formula & space group & system & functional & remark & surface energy [J/m2] \\
\hline
Au2Cu & #164 & (0001) facet, 19.9 Å film & PBE & doubtful: it includes the strain energy of another functional's geometry & 0.52 \\